Computed values

## tungsten(IV) sulfide [P6₃/mmc]
SevenNet-l3i5+D3(BJ) (machine-learned potential) results
formation energy from the elements: -0.97 eV/atom
measured: formation enthalpy = -259.4 kJ/mol (hexagonal, 298 K)

## Ag₂InSn [P2₁/m]
DFT-PBEsol results
formation energy from the elements: 0.01 eV/atom

## ordered Pd₂Ge₀.₅Si₀.₅ [P6̄]
DFT (r2SCAN) results
formation energy from the elements: -0.62 eV/atom

## VMn₇C₂ [P4/mmm]
DFT (LDA) results
remark: doubtful
formation energy from the elements: 0.00 eV/atom